Computed values

Formula & Space group & System & Theory & Remark & Result \\
\hline
GdNHBr & P6$_3$mc, No. 186 & - & r2SCAN+rVV10 & - & rms displacement along one axis at 298 K (Gd) 0.089 Å; rms displacement along one axis at 298 K (N) 0.092 Å; rms displacement along one axis at 298 K (H) 0.176 Å; rms displacement along one axis at 298 K (Br) 0.105 Å \\
Ta2IrB2 & Immm & - & r2SCAN meta-GGA & - & quadrupole coupling size (Ir) 164 MHz; highest NQR line (Ir) 86.0 MHz; field gradient's asymmetry (B) 0.07 \\
MnPtSnO$_6$ & P4$_2$nm, No. 102 & temp. 300 K & r2SCAN+U & - & frequency below which heat is carried in 100 nm grains (50%) 108 cm-1; frequency below which heat is carried in 100 nm grains (90%) 223 cm-1 \\
EuIF & P4/nmm, No. 129 & - & r2SCAN+SOC & - & magnetic anisotropy constant 0.37 MJ/m³; magnetic anisotropy energy 0.18 meV per magnetic atom \\
V6FeRh & Cmmm & - & r2SCAN meta-GGA & - & mean spins with what they induce (Fe) 1.66 μB \\
W$_2$MoS$_6$ & P3m1, No. 156 & - & r2SCAN+SOC & The undoped crystal's own electrons and holes change the coefficient by 10 μV/K or more up to 10¹⁸ per cm³ at 900 K, and the second set's often at heavier doping and lower temperature too. Those values hang on the gap, and on giving electrons and holes the same relaxation time. r2SCAN usually makes a gap too narrow. HSE06 gives these bands a gap of 1.35 eV & undoped conductivity over relaxation time (c, 600 K) 6.4e-05 ×10¹⁸ per Ω m s; undoped conductivity over relaxation time (c, 900 K) 0.0028 ×10¹⁸ per Ω m s \\
WO(P2O7) & C2/m & Mo on W's site, in the growth that favours it most & r2SCAN+rVV10 with HSE06 band edges & further charges may be stable & formation energy with Fermi level in mid gap 0.05 eV \\
SrGa$_2$As$_2$ & P2/m, No. 10 & - & r2SCAN+SOC & The undoped crystal's own electrons and holes change the coefficient by 10 μV/K or more up to 10¹⁹ per cm³ at 900 K, and the second set's often at heavier doping and lower temperature too. Those values hang on the gap, and on giving electrons and holes the same relaxation time. r2SCAN usually makes a gap too narrow. HSE06 gives these bands a gap of 0.83 eV & undoped Seebeck coefficient (best conducting, 300 K) -45 μV/K \\